| compound | system | method | remark | ¹⁷O QCC (C_Q) [MHz] | EFG asymmetry parameter η |
|---|---|---|---|---|---|
| low-density a-InGaZnO4 (ρ = 5.53 g/cm³) | O atom (bonded to 3 In and 1 Zn; 3.87 Å from the defect) at an O vacancy holding one H (charge +1; as H on metal; the missing O was bonded to 2 In and 1 Ga; nearest metals Ga at 2.0 Å, In at 2.1 Å, In at 2.7 Å, Ga at 3.0 Å and Zn at 3.3 Å) | DFT (r2SCAN) | such values missed their lab check; a learned potential made the glass | 2.18 | 0.69 |